formula & case & functional & remark & result \\
\hline
cyclo[CCHCHCHCHCH] adsorbed on Ru/Si-terminated CsCl-type RuSi(110) precovered with 14.4 Si per nm² & 0.97 nm² of surface per periodic cell & RPBE//rev-vdW-DF2 & the same calculation in rev-vdW-DF2 missed its lab check on clean surfaces; the surface itself rearranges & formation energy (against CH4(g) and H2(g)) 7.18 eV; change in adsorption energy from the clean surface (positive if weaker) -0.97 eV \\
germanium monovacancy near the interface of SiO$_2$ with the (001) face of germanium & 0.8 Å into the Ge from interface 1, at a site bonded to 2 Ge + 2 O, Fermi level at the VBM of Ge, against Ge & HISS & one site in one model; a nearby site is lower; a lower state of another sort isn't counted; includes a wider rearrangement of the stack; not converged with the cell's size; not checked against measurements & formation energy (charge -2) 4.13 eV \\
interstitial O$_2$ molecule in 4:2:3 amorphous In-Ga-Zn oxide (ratio In:Ga:Zn) & at a site beside a void where it rests at charge 0 as a triplet O2 molecule, with O bonded to Zn at 2.32 Å, Zn at 2.37 Å, and O bonded to Zn at 2.23 Å, Fermi level at the conduction band minimum, against O2 gas & hybrid DFT (HSE06) & a learned potential made the glass; not checked against measurements, and a related check on crystals missed; without dispersion; one site in one model & formation energy (charge -2) 0.48 eV \\
H* on Cl-precovered, Al/Rh-terminated RhAl(110) (5.9 Cl/nm²) & 1.01 nm² of surface per periodic cell & rev-vdW-DF2 & this method missed its lab check on clean surfaces & formation energy (against H2(g)) -0.30 eV; change in adsorption energy from the clean surface (positive if weaker) 0.19 eV \\
interstitial O in amorphous In-Ga-O with an In/Ga atomic ratio of 2/1 & site hosting a peroxo group at defect charge 0, one O neighboring Ga at 2.07 Å and In at 2.31 and 2.55 Å, its partner In at 2.14 and 2.19 Å, Fermi level at the bottom of the conduction band, with respect to 1/2 O$_2$ & DD-PBE0 & a learned potential made the glass; not checked against measurements, and a related check on crystals missed; a single hole may be bound too weakly; one site in one model & formation energy (charge -1) 0.20 eV \\
SiH$_3$/CoSi(100) (Co/Si termination, acac precoverage 2.6 × 10¹⁴ cm⁻²) & 1.56 nm² cell, acac: acetylacetonate & optB88-vdW//rev-vdW-DF2 & the same calculation in rev-vdW-DF2 missed its lab check on clean surfaces & formation energy (against SiH4(g) and H2(g)) -0.25 eV \\
interstitial F in amorphous In-Zn-O with an In/Zn atomic ratio of 5/1 & site where it relaxes to a fluoride ion in the -1 charge state, d(F–In) = 2.16, 2.24, 2.27 Å, E$_F$ = E$_C$, μ_F = ½E(F$_2$) & HSE06 (relaxed in HSE06) & a learned potential made the glass; not checked against measurements; one site in one model; includes a lasting rearrangement of the glass & formation energy (charge -1) -2.75 eV \\
near-interface O_i at the GaN(0001)/Al$_2$O$_3$ interface & 0.2 Å into the amorphous Al2O3 from interface 2, the N face, (000-1), of GaN against Al2O3, bonded to 3 Al at charge 0, bonded to 4 Al at charge -2, Fermi level at the VBM of GaN, against O2 molecules & HISS & one site in one model; the defect moves or rebonds away from this site; not checked against measurements & formation energy (charge 0) -0.41 eV \\
CH$_3$C(C)CH on the θ-CuAl$_2$(101) surface terminated by Al and Cu & - & r²SCAN+rVV10//rev-vdW-DF2 & the same calculation in rev-vdW-DF2 missed its lab check & formation energy (against CH4(g) and H2(g)) 4.95 eV \\
CH2OH adsorbed on Ru(0001) precovered with 2.9 PF3 per nm² & 1.02 nm² cell & RPBE//rev-vdW-DF2 & the same calculation in rev-vdW-DF2 missed its lab check on clean surfaces & formation energy (against CH4(g), H2O(g) and H2(g)) 1.76 eV; change in adsorption energy from the clean surface (positive if weaker) 0.05 eV \\
CH3C(CH)OH adsorbed on Al/Ru-terminated RuAl(110) & - & optB88-vdW//rev-vdW-DF2 & the same calculation in rev-vdW-DF2 missed its lab check & formation energy (against CH4(g), H2O(g) and H2(g)) 2.22 eV \\
V_Al near the Si$_3$N$_4$/Al$_{0.25}$Ga$_{0.75}$N interface on the polar faces of Al$_{0.25}$Ga$_{0.75}$N & 1.4 Å into the Al0.25Ga0.75N from interface 2, the N face, (000-1), of Al0.25Ga0.75N against Si3N4, at a site bonded to 4 N, Fermi level at the VBM of Al0.25Ga0.75N, against fcc Al & HISS & one site in one model; includes a wider rearrangement of the stack; a hybrid's energy for a metal is a doubtful reference; not checked against measurements & formation energy (charge +3) 3.24 eV; formation energy (charge +2) 4.88 eV; formation energy (charge +1) 6.25 eV; formation energy (charge -1) 11.02 eV \\
NH$_2$NH/Ir(100) & - & r²SCAN+rVV10//rev-vdW-DF2 & the same calculation in rev-vdW-DF2 missed its lab check & formation energy (against NH3(g) and H2(g)) 0.13 eV \\
adsorbed SiHI$_2$ on the Ni-terminated δ-phase Ni$_2$Si(100) slab (lattice parameters b < a < c) with a preadsorbed Cl coverage of 5.7 nm⁻² & 1.05 nm² of surface per periodic cell & RPBE//rev-vdW-DF2 & the same calculation in rev-vdW-DF2 missed its lab check on clean surfaces & formation energy (against HI(g), SiH4(g) and H2(g)) -1.65 eV \\
Cl interstitial in amorphous In-Ga-Zn-O (In:Ga:Zn = 3:1:1) & where at net charge -1 it sits as a chloride ion forming a 2.47 Å Cl–Ga bond plus 2.68 Å and 2.92 Å Cl–In bonds, electron chemical potential at the CBM, referred to (1/2)Cl$_2$ & DD-PBE0 & a learned potential made the glass; not checked against measurements; one site in one model & formation energy (charge -1) -0.22 eV \\
Si vacancy near the interface of HfO$_2$/SiO$_2$ on Si$_{0.5}$Ge$_{0.5}$(001) pseudomorphically strained to Si & 7.4 Å into the Si0.5Ge0.5 from interface 1, the upper (001) face of Si0.5Ge0.5 against SiO2, at a site bonded to 4 Si, Fermi level at the VBM of Si0.5Ge0.5, against Si & hybrid DFT (HSE06) & one site in one model; a nearby site is lower; a lower state of another sort isn't counted; not checked against measurements & formation energy (charge 0) 3.81 eV \\
cyclo[CCHCHCHCH] adsorbed on Si-terminated PtSi(011) (axes b < a < c) precovered with 15.8 Si per nm² & 1.58 nm² of surface per periodic cell & RPBE//rev-vdW-DF2 & the same calculation in rev-vdW-DF2 missed its lab check on clean surfaces; the surface itself rearranges; the search may have missed a lower arrangement of the layer & formation energy (against CH4(g) and H2(g)) 6.57 eV; change in adsorption energy from the clean surface (positive if weaker) 0.02 eV \\
HfHCpCl2 adsorbed on Hf/N-terminated HfN(100) & - & rev-vdW-DF2 & this method missed its lab check & formation energy (against Hf(s), CH4(g), HCl(g) and H2(g)) -1.69 eV \\
CH$_2$C(CH)CH$_2$/Ni$_2$Al$_3$(10$\bar{1}$1) (Al-terminated) & - & RPBE//rev-vdW-DF2 & the same calculation in rev-vdW-DF2 missed its lab check & formation energy (against CH4(g) and H2(g)) 4.00 eV \\
Cu(P(CH3)3) adsorbed on Al/Cu-terminated η2-CuAl(001) (axes b < c < a) & - & optB88-vdW//rev-vdW-DF2 & the same calculation in rev-vdW-DF2 missed its lab check & formation energy (against Cu(s), CH4(g), PH3(g) and H2(g)) 0.13 eV \\
CN/CoAl(110) adsorption system (Al/Co-terminated, 14.3 Al/nm² preadsorbed) & 0.91 nm² of surface per periodic cell & rev-vdW-DF2 & this method missed its lab check on clean surfaces & formation energy (against CH4(g), NH3(g) and H2(g)) 1.98 eV; change in adsorption energy from the clean surface (positive if weaker) 0.35 eV \\
Si vacancy near the interface of HfO$_2$/SiO$_2$ on Si$_{0.75}$Ge$_{0.25}$(001) pseudomorphically strained to Si & 7.3 Å into the Si0.75Ge0.25 from interface 4, the lower (001) face of Si0.75Ge0.25 against SiO2, at a site bonded to 1 Ge + 3 Si, Fermi level at the VBM of Si0.75Ge0.25, against Si & DFT (r2SCAN) & one site in one model; a nearby site is lower; a lower state of another sort isn't counted; includes a wider rearrangement of the stack; not checked against measurements & formation energy (charge 0) 3.44 eV \\
N-for-O substitution in amorphous Ga-Zn oxide with 1 Ga to every 2 Zn & n-type limit (E$_F$ at the CBM), chemical potentials set by ½N$_2$ and ½O$_2$, original first shell of the O site: Ga at 1.77 Å, Zn at 1.90 and 1.96 Å & HISS & a learned potential made the glass; not checked against measurements, and a related check on crystals missed; one site in one model & formation energy (charge +1) 6.14 eV; formation energy (charge -1) 3.74 eV \\
interstitial O near the interface of amorphous HfO2 on amorphous InGaZn4O7 & 0.3 Å into the amorphous HfO2 from interface 2, bonded to 1 O at charge +2, bonded to 1 Hf + 1 In + 1 Zn at charge -2, Fermi level at the VBM of amorphous InGaZn4O7, against O2 molecules & HISS & one site in one model; includes a wider rearrangement of the stack; not converged with the cell's size; its depth differs with its charge; not checked against measurements & formation energy (charge +2) -2.37 eV \\
H_i near the Si$_3$N$_4$/GaN interfaces (polar faces of GaN) & 2.7 Å into a-Si$_3$N$_4$ from interface 1, Ga-face GaN(0001)/a-Si$_3$N$_4$, bonded to 1 N for q = +2, to 1 Si for q = -1, E$_F$ = VBM of GaN, relative to H$_2$ molecules & DFT (r2SCAN) & one site in one model; the defect moves or rebonds away from this site; not checked against measurements & formation energy (charge +2) -1.39 eV; formation energy (charge +1) -1.95 eV \\
As vacancy in the interfacial region of pseudomorphic In$_{0.5}$Ga$_{0.5}$As on InP(001) & 3.7 Å into the In0.5Ga0.5As from interface 1, at a site bonded to 2 Ga + 2 In, Fermi level at the VBM of In0.5Ga0.5As, against grey As & DFT (r2SCAN) & one site in one model; the defect moves or rebonds away from this site; not converged with the cell's size; not checked against measurements & formation energy (charge -3) 4.89 eV \\
extra B atom at an interstitial site near the SiO$_2$/Si$_3$N$_4$ interface & 1.1 Å into the amorphous Si3N4 from interface 2, bonded to 1 N + 2 O at charge +3, bonded to 1 N + 1 O + 1 Si at charge -1, Fermi level at the VBM of amorphous Si3N4, against α-rhombohedral B & DFT (r2SCAN) & one site in one model; includes a wider rearrangement of the stack; its rebonding leaves an atom further out short of a bond; the defect moves or rebonds away from this site; not checked against measurements & formation energy (charge +2) 0.85 eV \\
Mo vacancy near the interface of amorphous SiO$_2$ on monolayer MoS$_2$ & 3.1 Å into the monolayer MoS2 from interface 1, at a site bonded to 6 S, Fermi level at the VBM of monolayer MoS2, against bcc Mo & HISS & one site in one model; includes a wider rearrangement of the stack; the carrier is trapped on other atoms nearby; a broken-symmetry spin state; a hybrid's energy for a metal is a doubtful reference; not checked against measurements & formation energy (charge -1) 8.92 eV; formation energy (charge -2) 10.39 eV \\
interstitial H near the interface of amorphous SiO2 on β-Ga2O3(-201) & 1.6 Å into the amorphous SiO2 from interface 2, bonded to 1 O at charge +1, bonded to 1 Ga at charge -1, Fermi level at the VBM of β-Ga2O3, against H2 molecules & HISS & one site in one model; its depth differs with its charge; not checked against measurements & formation energy (charge +1) -4.95 eV \\
O vacancy filled by one H in amorphous In-Sn-Zn oxide, In:Sn:Zn atomic ratio 1:1:1 & mean over sites, Fermi level at the conduction band minimum, against ½O$_2$ and ½H$_2$ & HISS & a learned potential made the glass; not checked against measurements; some of its traps are shallow in r2SCAN, and may ionise in a larger cell; at some sites another trap is over 1 eV lower & formation energy (charge -1) 4.75 eV \\
cyclo[CH$_2$CHCHCHCHCHCHCH] surface species on rhodium (100) & - & optB88-vdW//rev-vdW-DF2 & the same calculation in rev-vdW-DF2 missed its lab check & formation energy (against CH4(g) and H2(g)) 5.82 eV \\
Co(CH$_2$CHCH)(CO)$_3$ adsorbed on the Co/Si-terminated CoSi$_2$(110) surface & - & RPBE//rev-vdW-DF2 & the same calculation in rev-vdW-DF2 missed its lab check & formation energy (against Co(s), CH4(g), H2O(g) and H2(g)) 9.45 eV \\